Computed values

At the collision-limit rate theory on PW6B95-D3(BJ)//ωB97X-D3(BJ) level, the gas-phase reaction Ru(cyclo[CHCHCHCHN])(EtCp) + SiF(OSiH3)3 → Ru(EtCp)F + Si(OSiH3)3(cyclo[NCHCHCHCH]) (second reactant: a molecular model of a fluoride; surface modeled: silica) (remark: not checked against measurements; no saddle was found, and the real rate may be far lower) shows a log10 of an upper bound on the high-pressure-limit rate coefficient in cm³ molecule⁻¹ s⁻¹ at 100 °C of -41.4, a log10 of an upper bound on the high-pressure-limit rate coefficient in cm³ molecule⁻¹ s⁻¹ at 200 °C of -34.3, a log10 of an upper bound on the high-pressure-limit rate coefficient in cm³ molecule⁻¹ s⁻¹ at 300 °C of -29.8 and a log10 of an upper bound on the high-pressure-limit rate coefficient in cm³ molecule⁻¹ s⁻¹ at 400 °C of -26.6.
At the collision-limit rate theory on CCSD(T)//ωB97X-D3(BJ) (ωB97X-V for some structures) level, the protolytic elimination of HCl from MoCl5 + HCOOH to form Mo(HCOO)Cl4 in the gas phase (remark: the same calculation in ωB97M-V missed its lab check on rates; no saddle was found, and the real rate may be far lower) shows a log10 of an upper bound on the high-pressure-limit rate coefficient in cm³ molecule⁻¹ s⁻¹ at 100 °C of -9.5, a log10 of an upper bound on the high-pressure-limit rate coefficient in cm³ molecule⁻¹ s⁻¹ at 200 °C of -9.5, a log10 of an upper bound on the high-pressure-limit rate coefficient in cm³ molecule⁻¹ s⁻¹ at 300 °C of -9.6 and a log10 of an upper bound on the high-pressure-limit rate coefficient in cm³ molecule⁻¹ s⁻¹ at 400 °C of -9.6.